formula & symmetry & system & functional & remark & result \\
\hline
ordered In0.5Al0.5Sb & R3m, No. 160 & - & DFT (PBEsol) & - & lowest optical phonon at the zone centre (negative if imaginary) 28.52 cm⁻¹ \\
ordered Hf3Te0.5Se1.5 & Amm2, No. 38 & - & rVV10 & - & lowest optical phonon at the zone centre (negative if imaginary) 64.84 cm⁻¹ \\
Sc2Al3Ge & R-3m & - & MACE-MPA-0 (machine-learned potential) & - & lowest optical phonon at the zone centre (negative if imaginary) 118.8 cm⁻¹ \\
Ba2ZrTiN4 & P4mm, No. 99 & - & HSE06 hybrid DFT & - & lowest optical phonon at the zone centre (negative if imaginary) 79.65 cm⁻¹ \\
MoI6 & R-3, No. 148 & at 8 gigapascals & rVV10 & - & lowest optical phonon at the zone centre (negative if imaginary) 60.06 cm⁻¹ \\
NaSrTeI & R3m, No. 160 & same cell size and shape as NaCaTeI & DFT (PBEsol) & - & lowest optical phonon at the zone centre (negative if imaginary) 68.33 cm⁻¹ \\
RbLaIn2I6 & R3, No. 146 & - & r2SCAN meta-GGA & - & lowest optical phonon at the zone centre (negative if imaginary) 22.96 cm⁻¹; mean electronic relative permittivity 3.998; long-wavelength refractive index (mean over directions) 2.000 \\
thortveitite-type scandium digermanate & - & (100) biaxial strain, ε = +1.5% & rigid-ion Morse (force field) & - & lowest optical phonon at the zone centre (negative if imaginary) 120.8 cm⁻¹ \\
cubic tungstia & - & [001], [110] shear strain component = +4.5% & HISS+SOC & - & lowest optical phonon at the zone centre (negative if imaginary) -301.8 cm⁻¹ \\
CaZn7O8 & P3m1, No. 156 & (10-10) biaxial strain, ε = +1.5% & r2SCAN meta-GGA & - & lowest optical phonon at the zone centre (negative if imaginary) 84.08 cm⁻¹; mean electronic relative permittivity 4.178; long-wavelength refractive index (mean over directions) 2.044 \\
MgCd3S4 & R3m & - & r2SCAN meta-GGA & - & lowest optical phonon at the zone centre (negative if imaginary) 34.46 cm⁻¹; mean lattice thermal conductivity at 300 K 9.840 W/(m K); lattice thermal conductivity across the c axis at 300 K 11.13 W/(m K); mean lattice thermal conductivity at 300 K with a single isotope of each element 10.21 W/(m K) \\
Zn4S2SeTe & I-42m, No. 121 & - & Stillinger-Weber (force field) & - & lowest optical phonon at the zone centre (negative if imaginary) 117.9 cm⁻¹ \\
Sc4TiNbIn6 & I4/mmm, No. 139 & - & PET-OMat-S (machine-learned potential) & - & lowest optical phonon at the zone centre (negative if imaginary) 66.66 cm⁻¹ \\
Au3Zn & Pm-3m, No. 221 & - & HSE06 hybrid DFT & - & lowest optical phonon at the zone centre (negative if imaginary) 67.58 cm⁻¹ \\
In2Ga3AsBi4 & R3m, No. 160 & same cell size and shape as In2Al3AsBi4 & DFT (PBEsol) & - & lowest optical phonon at the zone centre (negative if imaginary) 19.46 cm⁻¹ \\
diiron triselenide (Fe2Se3) & R-3c, No. 167 & - & PET-OMat-S (machine-learned potential) & - & lowest optical phonon at the zone centre (negative if imaginary) 108.4 cm⁻¹ \\
HfTiNbGe & P4mm & on the lattice of HfTiNbSn & r2SCAN meta-GGA & - & lowest optical phonon at the zone centre (negative if imaginary) 105.3 cm⁻¹ \\
Mo2WSe6 & Cm, No. 8 & at 1.5 gigapascals & GFN1-xTB (tight binding) & doubtful: it relaxed to a cell whose proportions differ from the given one's by over 8% & lowest optical phonon at the zone centre (negative if imaginary) 83.89 cm⁻¹ \\
h-boron nitride & P63/mmc, No. 194 & [11-20], [0001] shear strain component = +3.6% & GFN1-xTB (tight binding) & - & lowest optical phonon at the zone centre (negative if imaginary) 10.55 cm⁻¹ \\
Ag3BiSe4 & P-43m & - & HSE06 hybrid DFT & - & lowest optical phonon at the zone centre (negative if imaginary) 23.00 cm⁻¹ \\
Nb6Cr & C2/m, No. 12 & +1% [100] uniaxial strain & r2SCAN meta-GGA & - & lowest optical phonon at the zone centre (negative if imaginary) 90.16 cm⁻¹ \\
BiSbOS2 & P4/nmm, No. 129 & (001) biaxial strain, ε = -3% & r2SCAN+D3(BJ) & - & lowest optical phonon at the zone centre (negative if imaginary) -124.5 cm⁻¹ \\
BiPTe2S & P2/m & - & DFT-LDA & - & lowest optical phonon at the zone centre (negative if imaginary) -86.26 cm⁻¹ \\
KNaTa2O6 & Fm-3m, No. 225 & (001) biaxial strain, ε = -4.5% & DFT (PBEsol) & - & lowest optical phonon at the zone centre (negative if imaginary) -241.2 cm⁻¹ \\
CsK4CuO2Se & P4/mmm, No. 123 & -0.75% [001] uniaxial strain & r2SCAN meta-GGA & - & lowest optical phonon at the zone centre (negative if imaginary) 51.85 cm⁻¹; mean electronic relative permittivity 3.200; long-wavelength refractive index (mean over directions) 1.789 \\
delafossite copper(I) gallium oxide & R-3m, No. 166 & - & HSE06 hybrid DFT & - & lowest optical phonon at the zone centre (negative if imaginary) 129.7 cm⁻¹ \\
GaAlB2N4 & Amm2, No. 38 & (001) biaxial strain, ε = -1.5% & r2SCAN meta-GGA & - & lowest optical phonon at the zone centre (negative if imaginary) 200.3 cm⁻¹ \\
niobium(IV) sulfide (NbS2) & P42/mnm, No. 136 & at 2.5 gigapascals & r2SCAN meta-GGA & - & lowest optical phonon at the zone centre (negative if imaginary) 29.13 cm⁻¹ \\
SrYAg2 & P4/mmm, No. 123 & - & PET-OMAD-S (machine-learned potential) & - & lowest optical phonon at the zone centre (negative if imaginary) 68.47 cm⁻¹ \\
KPbSeI & R3m & - & DFT (PBEsol) & - & lowest optical phonon at the zone centre (negative if imaginary) 52.82 cm⁻¹; mean electronic relative permittivity 6.059; mean lattice thermal conductivity at 300 K 1.159 W/(m K); lattice thermal conductivity across the c axis at 300 K 1.294 W/(m K); lattice thermal conductivity along the c axis at 300 K 0.888 W/(m K); mean lattice thermal conductivity at 300 K with a single isotope of each element 1.161 W/(m K) \\
Y2Ni3P4 & P-4m2, No. 115 & - & DFT (PBEsol) & - & lowest optical phonon at the zone centre (negative if imaginary) 109.9 cm⁻¹; resistivity from phonons at 300 K (in the basal plane) 26.14 μΩ cm; resistivity from phonons at 300 K (along c) 36.77 μΩ cm; electron-phonon coupling constant λ 0.325; electrons' mean free path at 300 K 7.199 nm \\
Ca2MoO5 & C2, No. 5 & - & r2SCAN meta-GGA & - & lowest optical phonon at the zone centre (negative if imaginary) 164.2 cm⁻¹ \\